First-principles data

Task: estimate the PET-MAD-S 1.6 (machine-learned potential) result for Hf5Sb4 (space group I4/m).
Answer: volume 25.5 Å³/atom

Q: What does HSE06 give for Ni2LaSbN (space group Cmcm)?
A: The volume is 16.1 Å³/atom.